Computed values

formula	space group	case	method	remark	²⁷Al isotropic hyperfine coupling constant [MHz]	²⁷Al dipolar hyperfine coupling b (A∥ = a_iso + 2b) [MHz]
α-Al2O3	R-3c	Cl on O's site next to a vacancy of Al, charge +1, spin 1/2, about C1 symmetry, nucleus: Al with 5 O at 1.77 to 2.05 Å and 1 Cl at 2.57 Å, 4.8 Å from the atom with the most spin	r2SCAN on HSE06 geometries	the ground state is unsure; the isotropic part lacks core polarization	-5.50	0.64
aluminum nitride	-	Al_N center, charge +3, spin 1/2, about C1 symmetry, nucleus: Al with 2 N at 2.00 to 2.08 Å and 4 Al at 2.31 to 2.61 Å, part of the defect and with the most spin	PBEsol on HSE06 geometries	this charge is never the stable one; the isotropic part lacks core polarization	118	51.0